{"formula": "CaAg6", "sg": "I4/mmm, #139", "xc": "r2SCAN meta-GGA", "bulk modulus [GPa]": 80}